DFT results

Formula	Case	Functional	Remark	Result
adsorbate-free W (110) facet	C atom (in CO; bonded to O, and to 2 W of the surface) of the adsorbed product of the step Co(C5H5)(CO)* → Co(C5H5)* + CO* (earlier: CoCp(CO)2 dissociates at its bond to CO), at a coverage of 0.88/nm²	r2SCAN ΔSCF on r2SCAN+rVV10 geometries	its lab check passed, but had no case like this; the product may have lower forms	EB(C 1s) (EF = 0, calibrated to one experimental line) 284.99 eV
(101)-oriented α-cristobalite SiO2 with a single-silanol surface concentration of 4.9 × 10¹⁴ cm⁻²	C atom (in a molecule with no bond to the surface; bonded to O and 3 C) of intact adsorbed tBuOH, at a coverage of 0.61/nm²	HSE06 ΔSCF on r2SCAN+rVV10 geometries	its lab check passed, but had no case like this	EB(C 1s) (adsorbate-free surface E_vac = 0, calibrated to one experimental line) 292.56 eV
Mo(110), with half a layer of O in threefold hollows (2×1)	C atom (in C11H19O2; bonded to 3 H and C; one of 6 alike) of reacted 2,2,6,6-tetramethyl-3,5-heptanedione (enol) (split into C11H19O2 (on Mo) and H (on O)), coverage 0.55 per nm²	RPBE ΔSCF on r2SCAN+rVV10 geometries	its lab check passed, but had no case like this; other products may be lower	EB(C 1s) (EF = 0, calibrated to one experimental line) 284.90 eV
bare θ-TaN(0001), ending in Ta	C atom (in C6MoO6; bonded to O and Mo, and to 3 Ta of the surface; one of 4 alike) of reacted Mo(CO)6 (split into C5MoO5 (on Ta) and CO (on Ta)), coverage 1.12 per nm²	r2SCAN ΔSCF on r2SCAN+rVV10 geometries	its lab check passed, but had no case like this; the surface is metastable, as it has a lower form; other products may be lower	EB(C 1s) (EF = 0, calibrated to one experimental line) 284.43 eV
pristine β-Si3N4(10-10)	C atom (bonded to 3 H and C) of intact adsorbed acetic acid, at a coverage of 0.76/nm²	r2SCAN ΔSCF on r2SCAN+rVV10 geometries	its lab check passed, but had no case like this; at best metastable, as a reacted form is lower; a bond of the surface opens	EB(C 1s) (adsorbate-free surface E_vac = 0, calibrated to one experimental line) 289.93 eV
adsorbate-free Ge(100) with buckled Ge-Ge dimers in a p(2×2) arrangement	C atom (in C6H18N3Ti; bonded to 3 H and N; one of 6 alike) of the adsorbed product of the step Ti(NMe2)4 → Ti(NMe2)3* + NMe2*, at a coverage of 0.78/nm²	HSE06 ΔSCF on r2SCAN+rVV10 geometries	its lab check passed, but had no case like this; the product may have lower forms	EB(C 1s) (adsorbate-free surface E_vac = 0, calibrated to one experimental line) 290.63 eV
hydroxyl-terminated α-Al2O3(0001) at a bridging OH coverage of 15.3 nm⁻²	C atom (in a molecule with no bond to the surface; bonded to H and 2 C; one of 5 alike) of intact adsorbed SiPh(OMe)3, at a coverage of 0.73/nm²	PBEsol ΔSCF on r2SCAN+rVV10 geometries	its lab check passed, but had no case like this	EB(C 1s) (adsorbate-free surface E_vac = 0, calibrated to one experimental line) 289.76 eV
bare m-ZrO2(-111) surface	C atom (bonded to 3 H and C; 2.1 Å above the adsorbate-free surface's top heavy atom; one of 2 alike) of intact adsorbed GaEt3, at a coverage of 0.75/nm²	r2SCAN ΔSCF on r2SCAN+rVV10 geometries	its lab check passed, but had no case like this	EB(C 1s) (adsorbate-free surface E_vac = 0, calibrated to one experimental line) 289.17 eV
adsorbate-free Ta (110) facet	C atom (bonded to O and Mo, and to 3 Ta of the surface; one of 4 alike) of intact adsorbed Mo(CO)6, at a coverage of 0.81/nm²	r2SCAN ΔSCF on r2SCAN+rVV10 geometries	its lab check passed, but had no case like this	EB(C 1s) (EF = 0, calibrated to one experimental line) 284.17 eV
bare monoclinic HfO2(001)	C atom (in C6H15O3Si; bonded to 2 H, O and C; C-O 1.45 Å, C-C 1.51 Å; one of 2 alike) of reacted Si(OEt)4 (split into C6H15O3Si (on Hf and O) and C2H5O (on Hf)), coverage 0.95 per nm²	HSE06 ΔSCF on r2SCAN+rVV10 geometries	its lab check passed, but had no case like this; the surface is metastable, as it has a lower form; other products may be lower	EB(C 1s) (adsorbate-free surface E_vac = 0, calibrated to one experimental line) 292.74 eV
InGaZnO4 (amorphous, 6.9 surface OH per nm²)	C atom (in C6H17HfN2O; bonded to 3 H and N; C-N 1.47 Å) of the adsorbed product of the step O-Hf(NEtMe)3* + H2O → O-Hf(NEtMe)2(OH)* + HNEtMe (earlier: Hf(NEtMe)4 binds at O-H and loses NEtMe as HNEtMe), at a coverage of 0.86/nm²	HSE06 ΔSCF on r2SCAN+rVV10 geometries	its lab check passed, but had no case like this; one small patch, and a learned potential made the glass; the surface is metastable, as it has a lower form; the product may have lower forms	EB(C 1s) (adsorbate-free surface E_vac = 0, calibrated to one experimental line) 290.03 eV
Si(100)-(2×1) with the dangling bond of every dimer atom saturated by one Cl	C atom (in C4H11O3P; bonded to 2 H and 2 C; C-C 1.52 to 1.53 Å) of reacted BuPO3H2 (bonded to the surface, from which Cl came loose), at a coverage of 0.42/nm²	PBEsol ΔSCF on r2SCAN+rVV10 geometries	its lab check passed, but had no case like this; other products may be lower	EB(C 1s) (adsorbate-free surface E_vac = 0, calibrated to one experimental line) 290.34 eV
TiO2(001) (anatase, hydroxylated, terminal OH at 4.7 nm⁻²)	C atom (in C7H11NTi; bonded to H, 2 C and Ti; one of 5 alike) of the adsorbed product of the step O-H* + O-Ti(C5H5)(NMe2)2* → (O)2Ti(C5H5)(NMe2)* + HNMe2 (earlier: TiCp(NMe2)3 binds at O-H and loses NMe2 as HNMe2), at a coverage of 0.78/nm²	HSE06 ΔSCF on r2SCAN+rVV10 geometries	its lab check passed, but had no case like this; the real surface's full reconstruction is left out; the product may have lower forms	EB(C 1s) (adsorbate-free surface E_vac = 0, calibrated to one experimental line) 289.90 eV
clean bixbyite Y2O3(111) surface	C atom (in C5HF6O2; bonded to 3 F and C; one of 2 alike) of reacted hexafluoroacetylacetone (enol) (split into C5HF6O2 (on Y) and H (on O)), at a coverage of 0.52/nm²	PBEsol ΔSCF on r2SCAN+rVV10 geometries	its lab check passed, but had no case like this; other products may be lower; less sure, as electrons probably drifted into a level that the hole pulls down	EB(C 1s) (adsorbate-free surface E_vac = 0, calibrated to one experimental line) 297.68 eV
clean Cu2O(111)	C atom (in C5HF6O2; bonded to O and 2 C; one of 2 alike) of reacted hexafluoroacetylacetone (enol) (split into C5HF6O2 (on Cu) and H (on O)), at a coverage of 0.81/nm²	HSE06 ΔSCF on r2SCAN+rVV10 geometries	its lab check passed, but had no case like this; another termination may be more stable; the surface is metastable, as it has a lower form; includes a rearrangement of the slab; other products may be lower; less sure, as electrons probably drifted into a level that the hole pulls down	EB(C 1s) (adsorbate-free surface E_vac = 0, calibrated to one experimental line) 292.08 eV
NH2/H-terminated GaN(10-10) (one NH2 on each top-layer Ga, one H on each top-layer N)	C atom (in C6H18HfN3; bonded to 3 H and N; one of 6 alike) of the adsorbed product of the step N-H* + Hf(NMe2)4 → N-Hf(NMe2)3* + HNMe2, at a coverage of 1.01/nm²	HSE06 ΔSCF on r2SCAN+rVV10 geometries	its lab check passed, but had no case like this; the product may have lower forms	EB(C 1s) (adsorbate-free surface E_vac = 0, calibrated to one experimental line) 289.43 eV
bare Ru(0001)	C atom (bonded to O and 2 C, and to Ru of the surface; C-O 1.30 Å, C-C 1.46 to 1.49 Å, C-surface Ru 2.48 Å) of intact adsorbed Ru(acac)3, coverage 0.63 per nm²	PBEsol ΔSCF on r2SCAN+rVV10 geometries	its lab check passed, but had no case like this; partly dissociated, with a bond stretched by over 18%	EB(C 1s) (EF = 0, calibrated to one experimental line) 286.06 eV
bare TiN(100)	C atom (bonded to 3 H and Al; one of 2 alike) of intact adsorbed AlHMe2, coverage 0.86 per nm²	RPBE ΔSCF on r2SCAN+rVV10 geometries	its lab check passed, but had no case like this; the hole is probably overscreened in this small cell	EB(C 1s) (EF = 0, calibrated to one experimental line) 284.58 eV
hydroxylated h-La2O3(0001) with 10.0 OH nm⁻²	C atom (in C2H5Al; bonded to 3 H and C) of the adsorbed product of the step O-H* + O-AlEt2* → (O)2AlEt* + C2H6 (earlier: AlEt3 monomer binds at O-H and loses Et as C2H6), at a coverage of 0.83/nm²	PBEsol ΔSCF on r2SCAN+rVV10 geometries	its lab check passed, but had no case like this; one of several forms of this termination; the surface is metastable, as it has a lower form; the product may have lower forms; a little less sure, as it converged slowly	EB(C 1s) (adsorbate-free surface E_vac = 0, calibrated to one experimental line) 288.60 eV
Si0.5Ge0.5(100)-(2×1):Cl with one Cl per dimer atom	C atom (in C2H5Zn; bonded to 3 H and C) of reacted ZnEt2 (split into C2H5ClZn (with Cl from the slab, on Cl) and C2H5 (on Ge)), at a coverage of 0.82/nm²	PBEsol ΔSCF on r2SCAN+rVV10 geometries	its lab check passed, but had no case like this; one random arrangement of the alloy; other products may be lower	EB(C 1s) (adsorbate-free surface E_vac = 0, calibrated to one experimental line) 289.92 eV
adsorbate-free Cu (100) facet	C atom (bonded to H and 2 C, and to Cu of the surface; one of 5 alike) of intact adsorbed aniline, at a coverage of 0.99/nm²	r2SCAN ΔSCF on r2SCAN+rVV10 geometries	its lab check passed, but had no case like this	EB(C 1s) (EF = 0, calibrated to one experimental line) 284.75 eV
bare zinc-blende ZnS(110)	C atom (bonded to 2 H, C and S) of intact adsorbed EtSH, coverage 0.82 per nm²	HSE06 ΔSCF on r2SCAN+rVV10 geometries	its lab check passed, but had no case like this	EB(C 1s) (adsorbate-free surface E_vac = 0, calibrated to one experimental line) 291.15 eV
adsorbate-free Rh (111) facet	C atom (bonded to O and Co, and to Rh of the surface; one of 4 alike) of intact adsorbed dicobalt hexacarbonyl tert-butylacetylene, at a coverage of 1.01/nm²	PBEsol ΔSCF on r2SCAN+rVV10 geometries	its lab check passed, but had no case like this; partly dissociated, with a bond stretched by over 18%; at best metastable, as a reacted form is lower	EB(C 1s) (EF = 0, calibrated to one experimental line) 285.56 eV